First-principles data

Task: estimate the the RPA on the volume (on PBEsol's orbitals) result for cubic Ba2ZrSnO6 in Fm-3m.
Answer: RPA equilibrium volume 14.38 Å³ per atom